Formula & Case & Method & Remark & Result \\
\hline
OH-terminated α-quartz SiO$_{2}$(0001) (geminal silanols, 9.7 OH/nm²) & etch step (*O)2Si(OH)2 + H2O(g) + NH3(g) → (*O)Si(OH)3 + *OH + NH3(g) (H2O breaking the Si-O back bond, with NH3 as the proton's relay), simulation cell of 1.44 nm² & HSE06-D3(BJ)//r2SCAN+rVV10 with a ωB97M-V cluster correction & not checked against measurements; a better way to the gas may need less & E$_{des}$ of the gaseous product 0.39 eV \\
Si(111) with a full layer of Cl, one on each top Si atom & etch step (*Si)SiCl3 + *Si-Cl → *Si-*Si + SiCl4(g), where the two that stay were already bonded before the step (SiCl4 leaving, with a neighbour's Cl; once the site has reacted with 2 HCl), surface area of 1.15 nm² per cell & HSE06-D3(BJ)//r2SCAN+rVV10 & r2SCAN+rVV10 missed its lab check on desorption; a better way to the gas may need less; includes the strain of a crowded layer & energy to desorb the gaseous product 0.73 eV \\